Computed values

SrTa₄O₁₁ [#182], P_O center (site 2 of 3), 1 out of 22
functional: optB86b-vdW
net μ_spin per cell: 1 Bohr magnetons
largest atomic spin magnetic moment: 0.339 Bohr magnetons

BaMnGa₃ [#123], Ge_Ga center, 1 out of 18
functional: PBEsol
remark: doubtful
net μ_spin per cell: 0.000 Bohr magnetons
largest atomic spin magnetic moment: 0.964 Bohr magnetons

SrCuNiF₆ [#5], neutral V_F center (site 3 of 3), 27 atoms/cell
functional: r²SCAN
net μ_spin per cell: 8 Bohr magnetons
largest atomic spin magnetic moment: 1.754 Bohr magnetons

Sr₂CuF₆ [#64], neutral V_Sr center, 36 atoms/cell
functional: r²SCAN
remark: doubtful
net μ_spin per cell: 2 Bohr magnetons

Hg4Zn2Se3Te3 [Pm], As substituting for Te (next to 4 Hg), 1 in 6
functional: r2SCAN+rVV10
remark: doubtful: the moment doesn't fit the electron count, so bands are partly filled on this k-mesh
net μ_spin per cell: 0.625 Bohr magnetons
largest atomic spin magnetic moment: 0.126 Bohr magnetons

Rb₂ScInCl₆ [#148], neutral Hᵢ center, 30 atoms/cell
functional: WC
net μ_spin per cell: 1 Bohr magnetons
largest atomic spin magnetic moment: 0.559 Bohr magnetons

FeGa₃ (iron trigallide) [#136], Br_Ga center (3-fold site), 1 out of 24
functional: PBEsol
remark: doubtful: the moment doesn't fit the electron count, so bands are partly filled on this k-mesh
net μ_spin per cell: 0.989 Bohr magnetons
largest atomic spin magnetic moment: 0.365 Bohr magnetons

chalcopyrite silver gallium selenide, Mo_Ga center, 1 out of 10
functional: DD-RSH-CAM
net μ_spin per cell: 1 Bohr magnetons
largest atomic spin magnetic moment: 0.746 Bohr magnetons

Pb₃O₄ (red lead) [#55], Mn_Pb center (site 2 of 2), 1 out of 12
functional: PBEsol
remark: doubtful: the moment doesn't fit the electron count, so bands are partly filled on this k-mesh
net μ_spin per cell: 3.333 Bohr magnetons
largest atomic spin magnetic moment: 2.910 Bohr magnetons

ScInGaN₃ [#156], Cd_Sc center (site 2 of 2), 1 out of 6
functional: PBEsol
remark: doubtful
net μ_spin per cell: 0.331 Bohr magnetons
largest atomic spin magnetic moment: 0.071 Bohr magnetons

La₂Ti₂SiO₉ [#12], Ti-site vanadium (site 1 of 2), 1 out of 4
functional: r²SCAN
remark: doubtful
net μ_spin per cell: 1 Bohr magnetons

α-Ga₄GeO₈ [#12], Cd_Ga center (6-fold site), 1 out of 8
functional: r2SCAN+rVV10
net μ_spin per cell: 1 Bohr magnetons
largest atomic spin magnetic moment: 0.234 Bohr magnetons

Cs₂TeO₃ (cesium tellurite) [#143], Bi_Te center, 1 out of 6
functional: AM05
net μ_spin per cell: 1 Bohr magnetons
largest atomic spin magnetic moment: 0.217 Bohr magnetons

anatase (titanium dioxide), Nb_Ti center, 10% Nb doping, -1% biaxial strain in the (001) plane
functional: PBEsol
remark: doubtful
net μ_spin per cell: 0.106 Bohr magnetons
largest atomic spin magnetic moment: 0.012 Bohr magnetons

NbWCrN3 [Cm], neutral Cr-on-Nb antisite, 24-atom cell
functional: HSE12s
net μ_spin per cell: 1.237 Bohr magnetons
largest atomic spin magnetic moment: 3.138 Bohr magnetons

YCoC [#131], N_C center, 1 out of 8
functional: HSE06
remark: doubtful
net μ_spin per cell: 14.88 Bohr magnetons

CdZn₇S₆Se₂ [#156], neutral V_Zn center (site 4 of 7), 48 atoms/cell
functional: LDA
remark: doubtful: the moment doesn't fit the electron count, so bands are partly filled on this k-mesh
net μ_spin per cell: 0.736 Bohr magnetons
largest atomic spin magnetic moment: 0.119 Bohr magnetons

BeZn₃Se₄ [#160], Sb_Se center (site 4 of 4), 1 out of 16
functional: LDA (VWN)
remark: doubtful: the moment doesn't fit the electron count, so bands are partly filled on this k-mesh
net μ_spin per cell: 0.555 Bohr magnetons
largest atomic spin magnetic moment: 0.124 Bohr magnetons

Mg₂PN₃ [#36], Ti_Mg center, 1 out of 12
functional: r2SCAN+rVV10
net μ_spin per cell: 2 Bohr magnetons
largest atomic spin magnetic moment: 1.308 Bohr magnetons

Ga₂AlP₃ [#8], neutral V_P center (site 3 of 6), 36 atoms/cell
functional: r²SCAN
remark: doubtful: the moment doesn't fit the electron count, so bands are partly filled on this k-mesh
net μ_spin per cell: 0.667 Bohr magnetons
largest atomic spin magnetic moment: 0.063 Bohr magnetons

CsCO₃ [#167], neutral V_C center, 40 atoms/cell
functional: PBEsol
remark: doubtful: the moment doesn't fit the electron count, so bands are partly filled on this k-mesh
net μ_spin per cell: 4.673 Bohr magnetons
largest atomic spin magnetic moment: 0.210 Bohr magnetons

Zn₂AlNO₂ [#36], Cu_Zn center, 1 out of 12
functional: SOGGA
net μ_spin per cell: 0.999 Bohr magnetons
largest atomic spin magnetic moment: 0.522 Bohr magnetons

Ba₃SrTa₂O₉ [#164], Rb_Ba center (12-fold site), doped with 16.7% rubidium
functional: r²SCAN
net μ_spin per cell: 0.999 Bohr magnetons
largest atomic spin magnetic moment: 0.112 Bohr magnetons

MnCo2Sn [Fm-3m], Zn substituting for Co, 1 in 16
functional: r²SCAN
remark: doubtful
net μ_spin per cell: 43.43 Bohr magnetons